## MgBiSbF12 [P1]
LDA results
mean electron mass: 1.10 electron masses

## rhombohedral CaReF$_6$ [R$\bar{3}$]
PBEsol results
remark: doubtful
mean electron mass: 3.29 electron masses

## monoclinic ordered Lu$_2$Se$_{2.5}$S$_{0.5}$ [Pm]
r2SCAN results
mean electron mass: 0.63 electron masses

## tetragonal Sc$_2$GeMoO$_8$ [I$\bar{4}$]
r2SCAN results
mean electron mass: 2.38 electron masses